transition-state theory on HSE06-D3(BJ)//r2SCAN+rVV10 with a CCSD(T) cluster correction gives the reaction Si-O-H* + GaMe3 → Si-O-GaMe2* + CH4 (next cycle's ligand exchange; following O-H* + SiCl4 → O-SiCl3* + HCl and then O-SiCl3* + H2O → O-SiCl2(OH)* + HCl and then O-SiCl2(OH)* + H2O → O-SiCl(OH)2* + HCl and then O-SiCl(OH)2* + H2O → O-Si(OH)3* + HCl; the grafted Si is bonded to one O of the surface) on α-cristobalite SiO2(101) with 4.9 single silanols per nm² (1.63 nm² cell) (remark: r2SCAN+rVV10 missed its lab check on barriers) a base-10 log of the elementary-step rate constant, in s⁻¹, from the adsorbed initial state at 300 °C of 5.4 and a base-10 log of the elementary-step rate constant, in s⁻¹, from the adsorbed initial state at 400 °C of 6.5.

transition-state theory on HSE06-D3(BJ)//r2SCAN+rVV10 gives the reaction O-H* + Si2Cl6 → O-Si(SiCl3)Cl2* + HCl (first ligand exchange; SiCl3 = trichlorosilyl) on (OH + H)/Si(100)-(2×1) at one pair per dimer with all OH along the same edge of the row (periodic cell with a 1.18 nm² cross section) (remark: r2SCAN+rVV10 missed its lab check on barriers; a higher saddle may lie on the way; a lower path may exist) a base-10 log of the elementary-step rate constant, in s⁻¹, from the adsorbed initial state at 300 °C of 7.8 and a base-10 log of the elementary-step rate constant, in s⁻¹, from the adsorbed initial state at 400 °C of 8.4.

transition-state theory on HSE06-D3(BJ)//r2SCAN+rVV10 with a CCSD(T) cluster correction gives the reaction SnH3* + H* → SnH2* + H2(g) (elimination from an adsorbed fragment; the group's H leaves with the other site's H) at the two atoms of one dimer (Ge-SnH3 and Ge-H) on otherwise H-covered Ge(001)-2×1 (2.56 nm² cell) (remark: not checked against measurements) a lg(k/s⁻¹) at 300 °C of -1.8, a lg(k/s⁻¹) at 400 °C of 0.5 and a lg(k/s⁻¹) at 500 °C of 2.3.

transition-state theory on HSE06-D3(BJ)//r2SCAN+rVV10 with a ωB97M-V cluster correction predicts that the etch step (*N)2(*NH)SiCl + HCl(g) + H2O(g) → (*N)2SiCl2···*NH2 + H2O(g) (HCl adding across the Si-N back bond (to *NH), with H2O as the proton's relay) on β-Si3N4(0001) with 6.0 Cl and 6.0 NH per nm² (1.50 nm² cell) (remark: r2SCAN+rVV10 missed its lab check on barriers; a higher saddle may lie on the way; a lower path may exist; the products lie above the transition state) has a log base 10 of the per-second reaction rate constant of the adsorbed species at 25 °C of -27.7, a log base 10 of the per-second reaction rate constant of the adsorbed species at 250 °C of -12.2 and a log base 10 of the per-second reaction rate constant of the adsorbed species at 600 °C of -4.1.